Calculated properties

r²SCAN+rVV10 gives the reaction Ge-Ge + H2 → Ge-H + H-Ge of one molecule with one Ge-Ge bond in amorphous GeSe network (at one 2.7 Å bond picked for a low transition state, with the attacked Ge bonded to 3 Se and 1 Ge, and the leaving Ge to 2 Se and 2 Ge at angles of 101°, 113° and 127° to the bond, in the product) (remark: a learned potential made the glass; other bonds change too) a Bader charge of the attacked Ge of 1.00 e, a Bader charge of the leaving Ge of 0.70 e, a Bader charge of the molecule's attacking H of -0.18 e and a Bader charge of the transferred H of -0.28 e.